{"formula": "GaInZnO4", "sg": "R3m, no. 160", "case": "Sc_Ga center, ordered model, neutral", "xc": "r2SCAN", "on-site IFC of Sc (softest axis) [eV/Å²]": 17.6, "intermediate principal value of the onsite force-constant tensor Φii of the scandium atom [eV/Å²]": 22.1, "on-site force constant of Sc along the stiffest direction [eV/Å²]": 22.1}